rhombohedral ordered Hg0.5Cd0.5Te0.5Se0.5 [R3m, #160] by r2SCAN+rVV10 (remark: without LO-TO splitting) → highest optical phonon frequency at Γ 162 cm⁻¹
BiNbO4 [P-1], electrons by r2SCAN with spin–orbit coupling → Seebeck coefficient S at T = 900 K and doping concentration 1e+18 cm⁻³ -803 μV/K, Seebeck coefficient S at T = 900 K and doping concentration 1e+19 cm⁻³ -605 μV/K, Seebeck coefficient S at T = 900 K and doping concentration 1e+20 cm⁻³ -406 μV/K, Seebeck coefficient S at T = 900 K and doping concentration 1e+21 cm⁻³ -208 μV/K